Calculations on the reaction Hf(NO3)4 → Hf(NO3)3* + NO3* on amorphous TiO2 with 4.1 OH per 100 Å² of surface (1.46 nm² cell, gas at 10 Pa) with transition-state theory on rev-vdW-DF2//r2SCAN+rVV10 (remark: this method missed its lab check on sticking probabilities; a lower path may exist; one patch of a glass that a learned potential made; the product can fall back, so it assumes a further step that takes 1 s) yield a log10 of the net rate per site in s⁻¹, ignoring competing reactions (150 °C) of -1.8, a log10 of the net rate per site in s⁻¹, ignoring competing reactions (250 °C) of -4.4, a log10 of the net rate per site in s⁻¹, ignoring competing reactions (350 °C) of -6.3 and a log10 of the net rate per site in s⁻¹, ignoring competing reactions (450 °C) of -7.7.
With transition-state theory on rev-vdW-DF2//r2SCAN+rVV10, we obtain for the reaction Ru(tmm)(CO)2* + H2 → RuH(CO)2(tmm·H)* (and then RuC6H8O2 leaves to the gas) on amorphous Si3N4 with 4.3 NH2 and 4.3 NH per nm², carrying the product of Ru(tmm)(CO)3 → Ru(tmm)(CO)2* + CO (1.16 nm² cell, gas at 10 Pa) (remark: not checked against measurements; an upper limit; its edge-sharing tetrahedra may be unusually reactive; one patch of a glass that a learned potential made; the slab has a lower form) a log10 of the net rate per site in s⁻¹, ignoring competing reactions (150 °C) of -7.0, a log10 of the net rate per site in s⁻¹, ignoring competing reactions (250 °C) of -4.9, a log10 of the net rate per site in s⁻¹, ignoring competing reactions (350 °C) of -3.5 and a log10 of the net rate per site in s⁻¹, ignoring competing reactions (450 °C) of -2.5.
With transition-state theory on r2SCAN+rVV10, we obtain for the reaction AsH3 → AsH2* + H* (with the H going to the surface's O, opening one of the surface's Si-O bonds) on amorphous SiO2 with 4.1 OH per 100 Å² of surface (1.45 nm² cell, gas at 10 Pa) (remark: this method missed its lab check on sticking probabilities; one patch of a glass that a learned potential made; the product can fall back, so it assumes a further step that takes 1 s; the slab has a lower form) a log10 of the net rate per site in s⁻¹, ignoring competing reactions (150 °C) of -20.7, a log10 of the net rate per site in s⁻¹, ignoring competing reactions (250 °C) of -18.5, a log10 of the net rate per site in s⁻¹, ignoring competing reactions (350 °C) of -17.2 and a log10 of the net rate per site in s⁻¹, ignoring competing reactions (450 °C) of -16.3.
With transition-state theory on rev-vdW-DF2//r2SCAN+rVV10, we obtain for the reaction Ru(tmm)(CO)3 → Ru(tmm)(CO)2* + CO* (Ru(tmm)(CO)3 = tricarbonyl(trimethylenemethane)ruthenium) at a full inhibitor layer of benzotriazole (bound by benzotriazole → C6H4N3* + ½ H2; 5.0 per nm²) on clean TiN(100) (1.78 nm² cell, gas at 10 Pa) (remark: not checked against measurements; a surface atom is drawn up, over an unknown barrier; from a constrained structure, not a true saddle; its electronic state is in doubt; the final products' energy is unknown; with estimated vibrations) a log10 of the net rate per site in s⁻¹, ignoring competing reactions (150 °C) of -74.9, a log10 of the net rate per site in s⁻¹, ignoring competing reactions (250 °C) of -61.0 and a log10 of the net rate per site in s⁻¹, ignoring competing reactions (350 °C) of -51.6.
Calculations on the reaction [C5HF6O2]* + HfCp(NMe2)3 → NMe2* + [C5HF6O2]Hf(C5H5)(NMe2)2* (HfCp(NMe2)3 = (cyclopentadienyl)tris(dimethylamido)hafnium) at a full inhibitor layer of hexafluoroacetylacetone (enol) (bound by Hhfac → C5HO2F6* + ½ H2; 2.7 per nm²) on bare Cu(111) (1.48 nm² cell, gas at 10 Pa) with transition-state theory on r2SCAN+rVV10 (remark: not checked against measurements; from a constrained structure, not a true saddle; the final products' energy is unknown; with estimated vibrations) yield a log10 of the net rate per site in s⁻¹, ignoring competing reactions (150 °C) of -21.5, a log10 of the net rate per site in s⁻¹, ignoring competing reactions (250 °C) of -17.9 and a log10 of the net rate per site in s⁻¹, ignoring competing reactions (350 °C) of -15.4.
Calculations on the reaction MoO2Cl2 → MoOCl2* + O* at a full inhibitor layer of acetylacetone (enol) (bound by Hacac → C5H7O2* + ½ H2; 2.7 per nm²), less one molecule per cell, on clean (0001) facet of Co (1.47 nm² cell, gas at 10 Pa) with transition-state theory on rev-vdW-DF2//r2SCAN+rVV10 (remark: not checked against measurements; from a constrained structure, not a true saddle; the product can fall back, so it assumes a further step that takes 1 s; with estimated vibrations) yield a log10 of the net rate per site in s⁻¹, ignoring competing reactions (250 °C) of -5.5, a log10 of the net rate per site in s⁻¹, ignoring competing reactions (400 °C) of -4.3 and a log10 of the net rate per site in s⁻¹, ignoring competing reactions (550 °C) of -4.8.
With transition-state theory on optB88-vdW//r2SCAN+rVV10, we obtain for the reaction Ru(EtCp)(dmpd) → Ru(dmpd)* + EtCp* (Ru(EtCp)(dmpd) = (2,4-dimethylpentadienyl)(ethylcyclopentadienyl)ruthenium) on clean (110) facet of W (1.13 nm² cell, gas at 10 Pa) (remark: r2SCAN+rVV10 missed its lab check on sticking probabilities; a higher saddle may lie on the way; crowded by its periodic images; the adsorbed molecule has a nearly broken bond; the saddle may be that of another motion) a log10 of the net rate per site in s⁻¹, ignoring competing reactions (150 °C) of 3.1, a log10 of the net rate per site in s⁻¹, ignoring competing reactions (250 °C) of 4.1, a log10 of the net rate per site in s⁻¹, ignoring competing reactions (350 °C) of 4.1 and a log10 of the net rate per site in s⁻¹, ignoring competing reactions (450 °C) of 4.0.
Calculations on the reaction O-H* + Hf(NMe2)4 → O-Hf(NMe2)3* + HNMe2 (Hf(NMe2)4 = tetrakis(dimethylamido)hafnium) at a full inhibitor layer of aniline (bound by aniline + OH* → C6H6N* + H2O; 3.6 per nm²) on OH-terminated wz-CoO(0001), 5.7 bridge-bonded OH per nm², a model for cobalt's native oxide (1.40 nm² cell, gas at 10 Pa) with transition-state theory on HSE06-D3(BJ)//r2SCAN+rVV10 (remark: not checked against measurements; a product has no bond to the surface, and might desorb; a surface atom is drawn up, over an unknown barrier; with estimated vibrations) yield a log10 of the net rate per site in s⁻¹, ignoring competing reactions (150 °C) of -15.4, a log10 of the net rate per site in s⁻¹, ignoring competing reactions (250 °C) of -13.9 and a log10 of the net rate per site in s⁻¹, ignoring competing reactions (350 °C) of -12.9.
Calculations on the reaction O-H* + Ru(C6H6)(chd) → O-Ru(C6H6)(chd·H)* (Ru(C6H6)(chd) = (benzene)(1,3-cyclohexadiene)ruthenium) on Cu2O(100) surface bearing 5.6 bridging OH groups per nm², representing the native oxide of copper (1.43 nm² cell, gas at 10 Pa) with transition-state theory on rev-vdW-DF2//r2SCAN+rVV10 (remark: this method missed its lab check on sticking probabilities; a lower path may exist; the product can fall back, so it assumes a further step that takes 1 s; with estimated vibrations) yield a log10 of the net rate per site in s⁻¹, ignoring competing reactions (150 °C) of -14.4, a log10 of the net rate per site in s⁻¹, ignoring competing reactions (250 °C) of -14.2, a log10 of the net rate per site in s⁻¹, ignoring competing reactions (350 °C) of -14.1 and a log10 of the net rate per site in s⁻¹, ignoring competing reactions (450 °C) of -13.9.
Calculations on the reaction [C6H6N]* + Ru(tmm)(CO)3 → [C6H6N]Ru(tmm)(CO)2* + CO (Ru(tmm)(CO)3 = tricarbonyl(trimethylenemethane)ruthenium) at a full inhibitor layer of aniline (bound by aniline + OH* → C6H6N* + H2O; 2.3 per nm²) on hydroxylated (-111) surface of monoclinic ZrO2, with 4.5 bridging OH groups per nm² (1.33 nm² cell, gas at 10 Pa) with transition-state theory on HSE06-D3(BJ)//r2SCAN+rVV10 (remark: not checked against measurements; an unconfirmed saddle; the separated products may be too high; with estimated vibrations) yield a log10 of the net rate per site in s⁻¹, ignoring competing reactions (150 °C) of -13.6, a log10 of the net rate per site in s⁻¹, ignoring competing reactions (250 °C) of -11.1 and a log10 of the net rate per site in s⁻¹, ignoring competing reactions (350 °C) of -9.4.
Calculations on the reaction MoCl5 → MoCl4* + Cl* at a full inhibitor layer of pivalic acid (bound by tBuCOOH + OH* → C5H9O2* + H2O; 3.6 per nm²) on amorphous Al2O3 with 7.2 OH per nm² (1.11 nm² cell, gas at 10 Pa) with transition-state theory on optB88-vdW//r2SCAN+rVV10 (remark: not checked against measurements; from a constrained structure, not a true saddle; one patch of a glass that a learned potential made; the final products' energy is unknown; the slab has a lower form; with estimated vibrations) yield a log10 of the net rate per site in s⁻¹, ignoring competing reactions (250 °C) of -33.5, a log10 of the net rate per site in s⁻¹, ignoring competing reactions (400 °C) of -26.5 and a log10 of the net rate per site in s⁻¹, ignoring competing reactions (550 °C) of -22.1.
Calculations on the reaction Ru(dmbd)(CO)3 → C9H9O3Ru* + H* (by C-H scission; Ru(dmbd)(CO)3 = tricarbonyl(2,3-dimethylbutadiene)ruthenium) on clean (111) facet of Pt (1.07 nm² cell, gas at 10 Pa) with transition-state theory on r2SCAN+rVV10 (remark: this method missed its lab check on sticking probabilities; assumes that the H is carried off; its electronic state is in doubt; the adsorbed molecule has a nearly broken bond; with estimated vibrations) yield a log10 of the net rate per site in s⁻¹, ignoring competing reactions (150 °C) of 4.2, a log10 of the net rate per site in s⁻¹, ignoring competing reactions (250 °C) of 4.1, a log10 of the net rate per site in s⁻¹, ignoring competing reactions (350 °C) of 4.1 and a log10 of the net rate per site in s⁻¹, ignoring competing reactions (450 °C) of 4.1.
Calculations on the reaction RuO4 → RuO4 (which only trades O with the surface, and is left with no bond to it) on model native oxide of Mo: a-MoO3, 4.1 OH nm⁻² (1.46 nm² cell, gas at 10 Pa) with transition-state theory on r2SCAN+rVV10 (remark: this method missed its lab check on sticking probabilities; a product has no bond to the surface, and might desorb; an upper limit; from a constrained structure, not a true saddle; one patch of a glass that a learned potential made; the product can fall back, so it assumes a further step that takes 1 s; with estimated vibrations) yield a log10 of the net rate per site in s⁻¹, ignoring competing reactions (150 °C) of -6.3, a log10 of the net rate per site in s⁻¹, ignoring competing reactions (250 °C) of -6.8, a log10 of the net rate per site in s⁻¹, ignoring competing reactions (350 °C) of -7.6 and a log10 of the net rate per site in s⁻¹, ignoring competing reactions (450 °C) of -8.1.
Calculations on the reaction O-H* + HfCp2Me2 → O-Hf(C5H5)Me2* + CpH (HfCp2Me2 = bis(cyclopentadienyl)dimethylhafnium) at a full inhibitor layer of acetylacetone (enol) (bound by Hacac + OH* → C5H7O2* + H2O; 3.3 per nm²) on amorphous HfO2 with 6.7 OH per 100 Å² of surface (1.19 nm² cell, gas at 10 Pa) with transition-state theory on optB88-vdW//r2SCAN+rVV10 (remark: not checked against measurements; from a constrained structure, not a true saddle; one patch of a glass that a learned potential made; the final products' energy is unknown; with estimated vibrations) yield a log10 of the net rate per site in s⁻¹, ignoring competing reactions (150 °C) of -43.2, a log10 of the net rate per site in s⁻¹, ignoring competing reactions (250 °C) of -35.5 and a log10 of the net rate per site in s⁻¹, ignoring competing reactions (350 °C) of -30.2.
Calculations on the reaction O-H* + HfCl4 → O-HfCl3* + HCl at a full inhibitor layer of acetylacetone (enol) (bound by Hacac + OH* → C5H7O2* + H2O; 3.1 per nm²), less one molecule per cell, on amorphous Ta2O5 with 4.7 OH per 100 Å² of surface (1.27 nm² cell, gas at 10 Pa) with transition-state theory on ωB97M-V//r2SCAN+rVV10 (remark: not checked against measurements; from a constrained structure, not a true saddle; one patch of a glass that a learned potential made; the slab has a lower form; with estimated vibrations) yield a log10 of the net rate per site in s⁻¹, ignoring competing reactions (150 °C) of 1.7, a log10 of the net rate per site in s⁻¹, ignoring competing reactions (250 °C) of 3.7 and a log10 of the net rate per site in s⁻¹, ignoring competing reactions (350 °C) of 4.1.
With transition-state theory on optB88-vdW//r2SCAN+rVV10, we obtain for the reaction RuO4 → RuO3* + O* at a full inhibitor layer of benzenethiol (bound by PhSH → C6H5* + S* + ½ H2; 1.9 per nm²) on bare Ru(0001) (1.57 nm² cell, gas at 10 Pa) (remark: not checked against measurements; other bonds change too; with estimated vibrations) a log10 of the net rate per site in s⁻¹, ignoring competing reactions (150 °C) of 4.3, a log10 of the net rate per site in s⁻¹, ignoring competing reactions (250 °C) of 4.3 and a log10 of the net rate per site in s⁻¹, ignoring competing reactions (350 °C) of 4.2.
With transition-state theory on optB88-vdW//r2SCAN+rVV10, we obtain for the reaction Mo(NMe2)4 → C8H23MoN4* + H* (by C-H scission; Mo(NMe2)4 = tetrakis(dimethylamido)molybdenum) at a full inhibitor layer of acetic acid (bound by AcOH → C2H3O* + O* + ½ H2; 3.9 per nm²) on clean (110) facet of Mo (1.54 nm² cell, gas at 10 Pa) (remark: not checked against measurements; a product has no bond to the surface, and might desorb; an unconfirmed saddle; assumes that the H is carried off; the adsorbed precursor is ionized, so this holds only at about one per cell; with estimated vibrations) a log10 of the net rate per site in s⁻¹, ignoring competing reactions (150 °C) of -4.1, a log10 of the net rate per site in s⁻¹, ignoring competing reactions (250 °C) of -3.8 and a log10 of the net rate per site in s⁻¹, ignoring competing reactions (350 °C) of -4.0.
Calculations on the reaction [C2H3O2]* + Hf(NMe2)4 → NMe2* + [C2H3O2]Hf(NMe2)3 (Hf(NMe2)4 = tetrakis(dimethylamido)hafnium) at a full inhibitor layer of acetic acid (bound by AcOH + OH* → C2H3O2* + H2O; 3.4 per nm²) on amorphous WO3 with 4.1 OH per nm² (a model of tungsten's native oxide) (1.46 nm² cell, gas at 10 Pa) with transition-state theory on r2SCAN+rVV10 (remark: not checked against measurements; from a constrained structure, not a true saddle; may be too low, as electrons probably enter the slab's coarsely sampled conduction band; one patch of a glass that a learned potential made; with estimated vibrations) yield a log10 of the net rate per site in s⁻¹, ignoring competing reactions (150 °C) of -10.1, a log10 of the net rate per site in s⁻¹, ignoring competing reactions (250 °C) of -9.2 and a log10 of the net rate per site in s⁻¹, ignoring competing reactions (350 °C) of -8.6.